Calculated properties

formula & case & functional & remark & Ru 3d5/2 binding energy (referenced to the Fermi level, calibrated to one measured line) [eV] & ΔE_B(Ru 3d5/2) relative to the substrate line [eV] \\
\hline
Ru(0001), with a full layer of H in fcc hollows & surface Ru atom (bonded to 2 H and 9 Ru, and to F of the adsorbate; level with the adsorbate-free surface's top heavy atom; one of 3 alike) beside reacted F2 (split into HF (with H from the slab, with no bond to the surface) and F (on Ru)), coverage 0.99 per nm² & PBEsol ΔSCF on r2SCAN+rVV10 geometries & its lab check passed, but had no case like this; other products may be lower & 279.87 & -0.12 \\